When a nanosheet of hexagonal AsSeCl [P6$_3$mc] (2-layer) is calculated with r2SCAN+D3(BJ), the computed band gap is 0.62 eV.
We ran DFT (r2SCAN) on tetragonal MnNiN$_2$ [I-42d] and found that its lattice constant a is 4.276 Å, its lattice constant c is 8.431 Å, its density is 6.103 g/cm³, its mean distance to the nearest neighbour is 1.815 Å and its shortest distance between two atoms is 1.784 Å.
We ran r2SCAN+rVV10 on a nanosheet of trigonal SbSe$_2$ [P-3m1] (2-layer) and found that its computed band gap is 0.00 eV.
When a (10-10) film of IrPt2 (about 12 Å thick ({211} on the underlying cubic axes), with Ni for the outermost Pt) is calculated with DFT (LDA), the work function is 5.03 eV.
When monoclinic In$_5$S$_7$ [C2/m] is calculated with r2SCAN+SOC, the density of states within about 0.4 eV of the Fermi level is 0.145 states/eV per atom.
We ran SOGGA on the (110) surface of La4Pd2Sn5 [C2/m] (8.6 Å film) and found that its computed band gap is 0.00 eV.
We ran MS-B86bl on substitutional Cd on the Mg site (14-fold site) in tetragonal Mg$_4$Sc$_5$Al [P4/mmm] (on 1 of 16 sublattice sites) (remark: doubtful: it includes the strain energy of another functional's geometry) and found that its substitution energy is -0.65 eV.
We ran DFT (PBEsol) on substitutional Re on the Mn site in L12 Mn$_3$Ge (on 1 of 24 sublattice sites) and found that its substitution energy is 0.33 eV.
We ran PET-OMat-S (machine-learned potential) on tetragonal Zr$_4$Cu$_4$SiGe$_3$As$_4$ [I-42m] and found that its volume is 16.7 Å³/atom.
When the hexagonal CeGa$_2$ (11-20) surface [P6/mmm] (4.2-Å-thick slab) is calculated with BLYP+SOC, the work function is 3.60 eV.
We ran HISS on the rhombohedral MgHf$_2$C (11-20) surface [R3m] (9.8-Å-thick slab) and found that its density of states within about 0.2 eV of the Fermi level is 0.513 states/eV per atom.
We ran r2SCAN+D3(BJ)-ATM on the tetragonal Cd$_4$HgTe$_5$ (100) surface [I-4m2] (9.2-Å-thick slab) and found that its electron affinity is 3.92 eV.